Simulation summary

PET-OMAD-S (machine-learned potential) gives vanadium substituting for tungsten (site 2 of 4) in ordered WGe₀.₇₅Si₁.₂₅ [Cm] (1 out of 12) a ΔE_sub of -0.55 eV.
r²SCAN gives a neutral Ga vacancy in Mo2GaC MAX phase [P63/mmc] (32-atom cell) an average nearest-neighbor outward relaxation at the defect site of 0.003 angstrom and a largest displacement of a host atom of 0.045 angstrom.
PBEsol predicts that a neutral N vacancy in a sheet of ZrNCl (24-atom cell) (remark: doubtful) has a workfunction of 4.53 eV.
PET-MAD-S 1.6+D3(BJ) (machine-learned potential) predicts that CdHg4S5 [F222] has an atomic volume of 25.6 Å3/atom.
MACE-MPA-0 (machine-learned potential) gives a chalcopyrite-type zinc germanium diphosphide(110) slab (t_film = 3.8 Å) a surface energy γ of 0.57 J/m².
LDA gives lead substituting for aluminum (6-fold site) in aluminum(III) oxide [R3m] (1 out of 14) a net spin magnetization integrated over the cell of 0.915 μ_B and a highest spin magnetic moment among all atomic sites of 0.232 μ_B.
r²SCAN predicts that a (111) film of Co (about 8 Å thick) has a magnetization M of 1.79 μB/atom.
SevenNet-0+D3(BJ) (machine-learned potential) gives CuTeBr [Fddd] an atomic volume of 25.1 Å3/atom.
PBEsol gives a neutral Zn vacancy in zinc blende ZnS [F-43m] (32-atom cell) (remark: doubtful: the moment doesn't fit the electron count, so bands are partly filled on this k-mesh) a calculated largest gap near E_F of 2.253 eV and a calculated E_gap (HOMO-LUMO) of 0.000 eV. Experimentally, undoped ZnS (β, F-43m) has a band gap of 3.6 eV (0 K).
PBEsol gives GeSi₂N₄ [P2₁/m] (remark: doubtful) an E_f of -0.82 eV/atom.
PBE predicts that the (110) surface of TiVMnCo [P4mm] (4.1 Å film) has an average nearest-neighbor distance ⟨d_NN⟩ of 2.324 angstrom, a slab thickness between the outermost nuclei of 2.280 angstrom and a shortest nearest-neighbor distance of 2.269 angstrom.
LDA gives the (0001) surface of rhombohedral Sb [R-3m] (14.7 Å film) a surface energy γ of 0.38 J/m².
PBE gives N substituting for O (next to 2 Ta) in TaNbO5 [Pm] (1 in 20) a net spin magnetization integrated over the cell of 1 μ_B and a highest spin magnetic moment among all atomic sites of 0.262 μ_B.
PBE+D3(BJ) gives an epsilon-Cu₃Sn(100) slab [Pmmn] (t_film = 8.5 Å) (remark: doubtful: it includes the strain energy of another functional's geometry) a surface energy γ of 1.46 J/m².
MACE-MPA-0 (machine-learned potential) predicts that a 2D slab of TaMoSe₂S₂ has a ΔE_mix vs. isostructural 2D TaMoSe₄ and 2D TaMoS₄ of -2.600 meV/atom.
PBEsol predicts that the neutral gallium self-interstitial in InGaNAs [P3m1] (simulation box of 36 atoms) has an electronic DOS in a window of about ±0.4 eV centered on the Fermi energy of 0.078 states/eV per atom.
LDA gives an ordered Ge₀.₄Si₀.₆(001) slab [C2/m] (H-terminated 16.0 Å slab) a valence band maximum below the vacuum level of 4.50 eV.
HSE06 gives rock-salt baria a calculated minimum vertical band gap of 3.249 eV. Experiment gives it a smallest direct gap of 3.98 eV (NaCl type, single crystal, 2 K, direct gap at X point).
PBEsol gives a neutral missing zirconium atom in a sheet of ZrPI (simulation box of 36 atoms) (remark: doubtful) an electron affinity of 5.05 eV.
PBEsol gives the (10-10) surface of TaN [P-62m] (12.0 Å film) (remark: doubtful: the k-mesh, or the interpolation on it, may be too coarse) an electronic DOS in a window of about ±0.2 eV centered on the Fermi energy of 0.354 states/eV per atom.
PBEsol gives ordered Ge₂.₅Si₁.₅C [R3m] an electronic DOS in a window of about ±0.2 eV centered on the Fermi energy of 0.138 states/eV per atom.
PET-OMAD-S (machine-learned potential) predicts that the (101̄0) facet of palladosilicide (dipalladium silicide) (t_film = 5.6 Å) has a surface energy γ of 1.73 J/m².
LDA predicts that a ramsdellite manganese(IV) oxide(100) slab (t_film = 4.5 Å) (remark: not the ground state) has a surface energy γ of 1.23 J/m².
r2SCAN+D3(BJ)-ATM gives a 2D slab of SrHfTe₆ [Amm2] (2-layer-thick film) an electronic DOS in a window of about ±0.2 eV centered on the Fermi energy of 0.333 states/eV per atom.
PBE gives a hcp nickel(0001) slab [P6₃/mmc] (t_film = 14.3 Å) a surface energy γ of 1.84 J/m². Measurements on Ni (fcc, Fm-3m) find a mean surface energy of 2.27 J/m² (best value, extrapolated to 0 K).
BLYP gives the (001) surface of rock-salt ZrN [Fm-3m] (6.8 Å film) an electronic DOS in a window of about ±0.2 eV centered on the Fermi energy of 0.380 states/eV per atom.
HSE06@PBE predicts that a lithium hexafluorohafnate(101̄0) slab [P3̄1m] (t_film = 8.6 Å) has a calculated minimum vertical band gap of 9.687 eV.
PBEsol predicts that the (110) surface of Fe3Ni [Fm-3m] (6.0 Å film) has a workfunction of 4.88 eV.
PBEsol predicts that a copper(001) slab (t_film = 8.9 Å) has a surface energy γ of 1.84 J/m². When Cu (Fm-3m) is measured, the mean surface energy is 1.67 J/m².
AM05 predicts that ordered Al₀.₇₅Ga₀.₂₅P₀.₅As₀.₅ [Pm] (remark: doubtful: it includes the strain energy of another functional's geometry) has a mixing enthalpy with respect to Pmn21 Al₂PAs and Pmn21 Ga₂PAs of -0.336 meV/atom.
PBE gives a δ-tungsten mononitride(112̄0) slab [P6̄m2] (t_film = 4.3 Å) a workfunction of 4.41 eV. As measured, WN (phase not stated) has a work function of 5 eV (capacitor top electrode material).
r²SCAN gives a Mn₂AlAs(100) slab [P2₁] (t_film = 9.4 Å) a magnetization M of 1.46 μB/atom.